Computed values

| compound | symmetry | theory | remark | result |
|---|---|---|---|---|
| TbY₃S₆ | #11 | HSE06 | 4f levels left out | theoretical smallest valence-to-conduction band separation at the same k-point 1.95 eV |
| Ca₆Ni₂Au | #71 | r2SCAN | - | abs. cross section per particle volume (small sphere in water, 400–700 nm) 34 μm²/μm³; abs. cross section per particle volume (small sphere in water, 700–1350 nm) 6.7 μm²/μm³ |
| Zr5PdSb3 | P63/mcm | r2SCAN | - | real dielectric function ε_1(633 nm) 0.30; ε″(633 nm) 20 |
| LiSbF6 | R-3 | r2SCAN | - | elastic constant C11 37.4 GPa; elastic constant C12 -5.1 GPa; elastic constant C13 15.2 GPa; elastic constant C33 62.8 GPa; elastic constant C44 25.4 GPa; elastic constant C14 -7.1 GPa |